We ran r2SCAN with independent particles and G0W0's gap on MgGaF5 (C222_1) (gap: G0W0, wavelength: 157, thickness: 500) and found that its difference in optical absorption threshold between polarizations is 0.01 eV, its absorption coefficient at 157 nm is 0.00 per μm, its theoretical maximum solar cell efficiency for a film 500 nm thick is 0.0 %, its independent-particle electronic dielectric constant is 1.92 and its reciprocal dispersive power is 165.7. When Al2GeTe (I-42d) (gap: HSE06, wavelength: 589, thickness: 500) is calculated with r2SCAN with independent particles and HSE06's gap, the difference in optical absorption threshold between polarizations is 0.11 eV, the absorption coefficient at 589 nm is 0.02 per μm, the theoretical maximum solar cell efficiency for a film 500 nm thick is 10.4 % and the independent-particle electronic dielectric constant is 9.72. When Sr2TeF2 (P-3m1) (gap: HSE06, wavelength: 589, thickness: 500) is calculated with r2SCAN with independent particles and HSE06's gap, the difference in optical absorption threshold between polarizations is 0.04 eV, the absorption coefficient at 589 nm is 0.00 per μm, the theoretical maximum solar cell efficiency for a film 500 nm thick is 1.9 % and the independent-particle electronic dielectric constant is 3.78.